According to GGA-PBEsol, interstitial O (Oᵢ) in InP (charge state q = 0) (remark: rough, as an atom is too loosely held to be harmonic) has a spring constant for stretching between oxygen and the closest phosphorus atom of 28.6 eV/Å², a spring constant for stretching between oxygen and the closest indium atom of 9.9 eV/Å², a bond-stretching force constant between oxygen and its 2nd closest indium atom of 0.4 eV/Å², a bond-stretching force constant between oxygen and its 2nd closest phosphorus atom of 1.0 eV/Å² and a k_stretch(O–P) for the 3rd nearest P of 1.1 eV/Å².